Simulation summary

2H-MoTe2 (P63/mmc) by r2SCAN → shear modulus G 21 GPa, Young modulus 50 GPa
orthorhombic In2VO8As (Amm2, #38) by r2SCAN+rVV10 → shear modulus G 45 GPa, Young modulus 116 GPa
tetragonal Ge (P43212, #96) by r2SCAN → shear modulus G 55 GPa, Young modulus 127 GPa; vs lab value: Ge (Fd-3m): shear modulus = 52 GPa (300 K), Young's modulus = 131.1 GPa (298 K)
orthorhombic TiTh4N5 (Pmmn, #59) by r2SCAN → shear modulus G 99 GPa, Young modulus 253 GPa
orthorhombic GaZr6Sc3Ge7Te (Pmmn, #59) by r2SCAN+rVV10 → shear modulus G 60 GPa, Young modulus 150 GPa
NaY2F7 (R-3m) by r2SCAN → shear modulus G 35 GPa, Young modulus 89 GPa
triclinic V7Nb7MgAsO32 (P1, #1) by r2SCAN+U → shear modulus G 107 GPa, Young modulus 275 GPa
tetragonal Mg10Sb2Te7 (I-4m2, #119) by r2SCAN+rVV10 → shear modulus G 15 GPa, Young modulus 41 GPa